Calculated properties

AgGa (space group Pm-3m) / GGA-PBEsol / electronic density of states near the Fermi level (within about 0.2 eV) 0.369 states/eV per atom / mean carrier speed at the Fermi energy 11.08 10⁵ m/s
Co2GeNi2Sn (space group Pmc2_1) / PET-OMat-S (machine-learned potential) / bulk modulus B_0 160 GPa
CuGa2MnRh2Ti2 (space group P-4m2) / HSE12+SOC / calculated E_g 0.0 eV
CdIn2SiO6 (space group R3), +1.5% uniaxial strain along [0001] / rMS-RPBEl (remark: doubtful) / hole eff. mass (directional harmonic avg.) 2.435 m_0
NpTe2 (space group P4/nmm) / WC / calculated E_g 0.0 eV
Cu3Fe6Ir2Pd (space group P4/mmm) / PET-OMat-S (machine-learned potential) / volume 13 A^3/atom
PuRu3B2 (space group P6/mmm) / MACE-MPA-0 (machine-learned potential) / G_VRH 77.36 GPa / Young's modulus E in the Hill approximation 204.5 GPa / elastic stiffness constant C11 268.2 GPa / elastic stiffness constant C12 150.5 GPa / elastic stiffness constant C13 124.0 GPa / elastic stiffness constant C33 404.7 GPa
Mn2Nb5Ta5 (space group Pmmm) / OFR2 (remark: doubtful: it includes the strain energy of another functional's geometry) / E_f 0.0 eV per atom
AgCa2CuLa2O8 (space group Amm2) / r²SCAN / E_f -2.4 eV per atom
AuCuPd2Zn (space group Cmcm) / PET-OMat-S (machine-learned potential) / bulk modulus B_0 142 GPa
Ag2AlInS2SeTe (space group P1) / PET-MAD-S 1.6 (machine-learned potential) / volume 26 A^3/atom
AlIn4P3Sb2 (space group Imm2), same cell size and shape as Ga4AlP3Sb2 / r²SCAN / mean distance to the closest neighbouring atom 2.451 Å / average distance from the In site to its 4 nearest neighbors 2.507 Å
In2Ga3P4As (space group Cm), at 4 GPa / r²SCAN / hole eff. mass (directional harmonic avg.) 0.224 m_0
Al3Ga3S6Se2Te (space group Cm), (001) biaxial strain, ε = +3% / PET-OMAD-S (machine-learned potential) / volume 24 A^3/atom
orthorhombic tungsten monoboride, +1.6% uniaxial deformation along [010], cell otherwise fixed / GGA-PBEsol / electronic density of states near the Fermi level (within about 0.2 eV) 0.418 states/eV per atom / mean carrier speed at the Fermi energy 6.442 10⁵ m/s / strain energy per atom 4.252 meV/atom / σ_uniaxial (tensile > 0) 8.053 GPa
Al2Co3 (space group R-3m), -0.8% [0001] uniaxial strain / MACE-MPA-0 (machine-learned potential) / strain energy per atom 0.662 meV/atom / σ_uniaxial (tensile > 0) -2.090 GPa